Formula & Symmetry & Functional & Energy of mixing from ZrCo2Al and ZrCo2In in the Fm-3m structure [meV/atom] & Poisson's ratio (Hill average) & Longitudinal speed of sound in a polycrystal [km/s] & Transverse speed of sound in a polycrystal [km/s] & Elastic Debye temperature [K] \\
\hline
AlCo$_{6}$In$_{2}$Zr$_{3}$ & No. 71 & PBEsol & -0.164 & 0.294 & 5.728 & 3.095 & 423.1 \\